First-principles data

With derived from HSE06, and from the study of self-trapping (r2SCAN, with the carrier's self-interaction removed), with any spin-orbit correction, we obtain for orthorhombic CsOH (caesium hydroxide) (space group Cmc21) a theoretical band gap (including any spin-orbit correction) minus the self-trapped hole level depth of 2.29 eV.

Calculations on triclinic K3Na3LiAl3Ge2O12 (space group P1) with derived from HSE06, and from the study of self-trapping (r2SCAN, with the carrier's self-interaction removed), with any spin-orbit correction yield a theoretical band gap (including any spin-orbit correction) minus the self-trapped hole level depth of 1.70 eV.

With derived from HSE06, and from the study of self-trapping (r2SCAN, with the carrier's self-interaction removed), with any spin-orbit correction, we obtain for K3PdH3 (space group P42/mnm) a theoretical band gap (including any spin-orbit correction) minus the self-trapped hole level depth of 1.17 eV.

Calculations on monoclinic NH4C2HO4N6 (space group P21/c) with derived from HSE06, and from the study of self-trapping (r2SCAN+rVV10, with the carrier's self-interaction removed), with any spin-orbit correction yield a theoretical band gap (including any spin-orbit correction) minus the self-trapped hole level depth of 2.15 eV.

With derived from HSE06, and from the study of self-trapping (r2SCAN, with the carrier's self-interaction removed), with any spin-orbit correction, we obtain for Na6LiAl3Ge2O12 (space group Pc) a theoretical band gap (including any spin-orbit correction) minus the self-trapped hole level depth of 2.21 eV.

Calculations on triclinic Na7SrAl8O15N (space group P1) with derived from HSE06, and from the study of self-trapping (r2SCAN, with the carrier's self-interaction removed), with any spin-orbit correction yield a theoretical band gap (including any spin-orbit correction) minus the self-trapped hole level depth of 1.71 eV.

Calculations on Li29MgZnO(CN2)15(NH2) (space group Cm) with derived from HSE06, and from the study of self-trapping (r2SCAN+rVV10, with the carrier's self-interaction removed), with any spin-orbit correction yield a theoretical band gap (including any spin-orbit correction) minus the self-trapped hole level depth of 2.60 eV.

With derived from HSE06, and from the study of self-trapping (r2SCAN, with the carrier's self-interaction removed), with any spin-orbit correction, we obtain for Mg3Zn16AlO(OH)20F19 (space group P1) a theoretical band gap (including any spin-orbit correction) minus the self-trapped hole level depth of 2.31 eV.